First-principles data

TiNb₃C₃ (Pm-3m, no. 221)
functional: r²SCAN
mean atomic volume: 12.3 Å^3/atom

K₃GdBr₃Cl₃ (P2₁, no. 4)
functional: an estimate of Ce³⁺'s light (r2SCAN+U ΔSCF and a learned potential's force constants)
Ce(III) luminescence Stokes shift (est.): 0.12 eV
predicted full width at half maximum of each of the two Ce³⁺ emission sub-bands at 300 K: 132 meV

Zn2SiTe4 (I-42m)
functional: HSE06
calculated minimum direct band gap: 2.31 eV
calculated band gap with SOC: 1.70 eV

Sc₄TeS₂ (R-3m, no. 166)
functional: r²SCAN
mean atomic volume: 21.1 Å^3/atom